{"formula": "aqueous-phase [Ag(C2H8N2)2]+", "case": "roughly tetrahedral, singlet, ligand bound by 4 amine N; ligand, in any protonation state: ethylenediamine", "xc": "B3LYP-D4/C-PCM with 12 explicit outer waters", "average Ag–N(amine) bond length [Å]": 2.387, "number of H-bonds donated by the solute to the outer waters": 1, "H-bond count with outer waters (solute as acceptor)": 0.00}